Computed values

compound, space group, theory, remark, result
hexagonal Al3In2RhY3, P-62m, DFT-r2SCAN, -, Y 4d contribution to N(EF) in states per eV per Y atom 0.41; Rh 4d contribution to N(EF) in states per eV per Rh atom 0.23; In 5s contribution to N(EF) in states per eV per In atom 0.008; In 5p contribution to N(EF) in states per eV per In atom 0.21; Al 3p contribution to N(EF) in states per eV per Al atom 0.22
rhombohedral CsPbH3F6, R-3, r2SCAN shifted to the HSE06 gap, -, refractive index for 589 nm light polarised normal to the c axis 1.53; refractive index for 589 nm light polarised parallel to the c-axis 1.52
HfOSCl6, P21/c, r2SCAN+rVV10, -, ΔHf -1.53 eV per atom
triclinic NbFeF6, P-1, r2SCAN+U, -, C44 34.6 GPa; C55 25.0 GPa; C66 21.3 GPa; C14 -16.6 GPa; C15 1.4 GPa; C16 0.7 GPa
orthorhombic Au2RuY5, Pbam, DFT-r2SCAN, -, ωp 2.08 eV; root-mean-square Fermi velocity 2.43 ×10⁵ m/s; ρ0λ product 30.2 ×10⁻¹⁶ Ω m²; plasma frequency along the direction where it is lowest 1.69 eV; largest principal plasma frequency 2.58 eV; ρ0λ along the best axis 21.9 ×10⁻¹⁶ Ω m²
tetragonal Al3Ru2Mg, P4/mmm, DFT-r2SCAN, "metallic, and in good metals electrons carry most of the heat", "κe (Wiedemann–Franz, 300 K) 88 W/(m·K); bulk-to-shear modulus ratio 1.39; longitudinal wave velocity 6.63 km/s; shear wave velocity 4.01 km/s; average speed of sound 4.44 km/s; characteristic Debye temperature Θ 539 K; minimal lattice thermal conductivity (k_min) 1.4 W/(m·K)"
tetragonal Co6MoV, P4/mmm, DFT-r2SCAN, -, magnetic moment on the vanadium atom -0.86 μB; magnetic moment on the molybdenum atom -0.36 μB
monoclinic C14H18, P2_1/c, r2SCAN + spin-orbit coupling, -, r2SCAN+SOC band gap 4.50 eV